MnCoSi (P-62m), transition: Curie / DFT (PBE) / energy cost of spin disorder 63 meV per spin / local magnetic moment size in the magnetically disordered state relative to the ordered state 79 % / pressure change ΔP induced by magnetic disorder -2.0 GPa
hexagonal FeMnAs (P-62m), transition: Curie / DFT (PBE) / energy cost of spin disorder 124 meV per spin / local magnetic moment size in the magnetically disordered state relative to the ordered state 98 % / pressure change ΔP induced by magnetic disorder 1.3 GPa
α-Fe2O3 (R-3c), transition: Néel / DFT (r2SCAN) / energy cost of spin disorder 174 meV per spin / local magnetic moment size in the magnetically disordered state relative to the ordered state 102 % / pressure change ΔP induced by magnetic disorder 2.9 GPa
tetragonal AlMn4 (P41212), transition: Néel / DFT (r2SCAN) / energy cost of spin disorder 123 meV per spin / local magnetic moment size in the magnetically disordered state relative to the ordered state 100 % / pressure change ΔP induced by magnetic disorder 1.2 GPa
orthorhombic CoCaGe (Pnma), transition: Néel / DFT (r2SCAN) / energy cost of spin disorder 45 meV per spin / local magnetic moment size in the magnetically disordered state relative to the ordered state 101 % / pressure change ΔP induced by magnetic disorder 0.5 GPa
rhombohedral ordered MnGe0.5Si0.5Te3 (R3), transition: Curie / DFT (PBE) / energy cost of spin disorder 42 meV per spin / local magnetic moment size in the magnetically disordered state relative to the ordered state 98 % / pressure change ΔP induced by magnetic disorder -0.1 GPa
FeSbO4 (I41md), transition: Néel / DFT (r2SCAN) / energy cost of spin disorder 58 meV per spin / local magnetic moment size in the magnetically disordered state relative to the ordered state 101 % / pressure change ΔP induced by magnetic disorder 0.4 GPa
orthorhombic Fe2BaO4 (Ama2), transition: Néel / DFT (r2SCAN) / energy cost of spin disorder 224 meV per spin / local magnetic moment size in the magnetically disordered state relative to the ordered state 102 % / pressure change ΔP induced by magnetic disorder 1.9 GPa
rhombohedral Fe17Y2 (R-3m), transition: Curie / DFT (r2SCAN) / energy cost of spin disorder 298 meV per spin / local magnetic moment size in the magnetically disordered state relative to the ordered state 93 % / pressure change ΔP induced by magnetic disorder -1.5 GPa
tetragonal AlFeMn6Si2 (I4/m), transition: Curie / DFT (r2SCAN) / energy cost of spin disorder 156 meV per spin / local magnetic moment size in the magnetically disordered state relative to the ordered state 106 % / pressure change ΔP induced by magnetic disorder 3.8 GPa
triclinic Fe4O3H3Cl5 (P1), transition: Néel / DFT (r2SCAN) / energy cost of spin disorder 7 meV per spin / local magnetic moment size in the magnetically disordered state relative to the ordered state 100 % / pressure change ΔP induced by magnetic disorder 0.1 GPa
orthorhombic MnHfP (Pnma), transition: Curie / DFT (PBE) / energy cost of spin disorder 126 meV per spin / local magnetic moment size in the magnetically disordered state relative to the ordered state 90 % / pressure change ΔP induced by magnetic disorder -0.4 GPa